Computed values

cesium samarium manganese bromide (CsSmMnBr6) (#149) was studied in DFT-HSE06 (remark: 4f moments left out), where its largest absolute integrated magnetization in any Mn atomic sphere equals 4.57 μB.
ZnNi2O3(O2) (#59) was studied in DFT-HSE06, where its largest absolute integrated magnetization in any Ni atomic sphere equals 1.39 μB and its largest absolute integrated magnetization in any O atomic sphere equals 0.39 μB.
uranium americium oxide (U2Am3O10) (#12) was studied in DFT-HSE06, where its largest absolute integrated magnetization in any Am atomic sphere equals 5.42 μB and its largest absolute integrated magnetization in any U atomic sphere equals 0.74 μB.
AgBi6O4(PO4)4 (#2) was studied in DFT-HSE06, where its largest absolute integrated magnetization in any Ag atomic sphere equals 0.53 μB.
Within DFT-HSE06, LiCuF3 (Cc) is found to have a largest absolute integrated magnetization in any Cu atomic sphere of 0.82 μB.
Ag3IrBr2Cl6 (#12) was studied in DFT-HSE06, where its largest absolute integrated magnetization in any Ir atomic sphere equals 0.27 μB, its largest absolute integrated magnetization in any Ag atomic sphere equals 0.24 μB and its largest absolute integrated magnetization in any Br atomic sphere equals 0.23 μB.
barium vanadium oxide (BaVO3) (#1) was studied in DFT-HSE06, where its largest absolute integrated magnetization in any V atomic sphere equals 1.46 μB.
Within DFT-HSE06, (NH4)2CrF6 (#164) is found to have a largest absolute integrated magnetization in any Cr atomic sphere of 1.64 μB.
Within DFT-HSE06, indium gallium molybdenum oxide (InGa2MoO6) (#15) is found to have a largest absolute integrated magnetization in any Mo atomic sphere of 1.76 μB.
KCo(SO4)2 (#12) was studied in DFT-HSE06, where its largest absolute integrated magnetization in any Co atomic sphere equals 3.15 μB.
YPdTeO6 (#163) was studied in DFT-HSE06, where its largest absolute integrated magnetization in any Pd atomic sphere equals 0.58 μB.
radium iron oxide (Ra2Fe2O5) (#123) was studied in DFT-HSE06, where its largest absolute integrated magnetization in any Fe atomic sphere equals 3.80 μB.
silver nickel indium fluoride (AgNiInF6) (#163) was studied in DFT-HSE06, where its largest absolute integrated magnetization in any Ni atomic sphere equals 1.76 μB.
cobalt ruthenium phosphide (CoRuP) (#216) was studied in DFT-HSE06, where its largest absolute integrated magnetization in any Co atomic sphere equals 1.36 μB.
Within DFT-HSE06, barium chromium tin chloride (BaCrSn2Cl8) (#2) is found to have a largest absolute integrated magnetization in any Cr atomic sphere of 3.48 μB.
K2Co(HPO3)2·2H2O (#12) was studied in DFT-HSE06, where its largest absolute integrated magnetization in any Co atomic sphere equals 2.65 μB.
Within DFT-HSE06, NaFeCmWO6 (#4) is found to have a magnitude of the largest Cm magnetic moment within an atomic sphere of 6.41 μB and a largest absolute integrated magnetization in any Fe atomic sphere of 3.44 μB.
Within DFT-HSE06, Mo3Se2S2 (#1) is found to have a largest absolute integrated magnetization in any Mo atomic sphere of 0.47 μB.
thallium platinum fluoride (Tl2PtF5) (#71) was studied in DFT-HSE06, where its largest absolute integrated magnetization in any Pt atomic sphere equals 0.46 μB.
silver chromium fluoride (AgCrF6) (#2) was studied in DFT-HSE06, where its largest absolute integrated magnetization in any Cr atomic sphere equals 1.60 μB and its largest absolute integrated magnetization in any Ag atomic sphere equals 0.65 μB.
Rb2AgRuBr6 (C2/m) was studied in DFT-HSE06, where its largest absolute integrated magnetization in any Ru atomic sphere equals 0.81 μB.
Within DFT-HSE06, MnPdAsO6 (#15) is found to have a largest absolute integrated magnetization in any Mn atomic sphere of 3.42 μB.
Within DFT-HSE06, Ag2CoGaF7 weberite is found to have a largest absolute integrated magnetization in any Co atomic sphere of 2.64 μB.
Within DFT-HSE06, C11H16Cl2CuN4 (#2) is found to have a largest absolute integrated magnetization in any Cu atomic sphere of 0.69 μB.
Within DFT-HSE06, Na2CeVF8 (P2/m) is found to have a largest absolute integrated magnetization in any V atomic sphere of 1.53 μB and a largest absolute integrated magnetization in any Ce atomic sphere of 0.94 μB.
RbPd(SO4)2 (#12) was studied in DFT-HSE06, where its largest absolute integrated magnetization in any Pd atomic sphere equals 0.65 μB.
Within DFT-HSE06, rubidium potassium manganese chloride (Rb3KMn2Cl9) (#164) is found to have a largest absolute integrated magnetization in any Mn atomic sphere of 4.17 μB.
Within DFT-HSE06, cesium cadmium ruthenium chloride (CsCdRuCl6) (#5) is found to have a largest absolute integrated magnetization in any Ru atomic sphere of 0.76 μB.
lithium cerium chloride (LiCe2Cl6) (#14) was studied in DFT-HSE06, where its largest absolute integrated magnetization in any Ce atomic sphere equals 1.39 μB.
Within DFT-HSE06, magnesium vanadium oxide (MgV5O10) (#1) is found to have a largest absolute integrated magnetization in any V atomic sphere of 1.49 μB.
cesium sodium chromium chloride (Cs3NaCr2Cl9) (#164) was studied in DFT-HSE06, where its largest absolute integrated magnetization in any Cr atomic sphere equals 3.14 μB.
TlFeBr2F (#123) was studied in DFT-HSE06, where its largest absolute integrated magnetization in any Fe atomic sphere equals 3.37 μB.